At the r²SCAN level, rhombohedral Zr$_2$MnFe$_3$ (space group R$\bar{3}$m, #166) shows a Fe–Fe nearest-neighbor distance of 2.50 Å, a nearest-neighbour bond length d(Mn–Fe) of 2.54 Å and a nearest-neighbour bond length d(Zr–Mn) of 2.94 Å.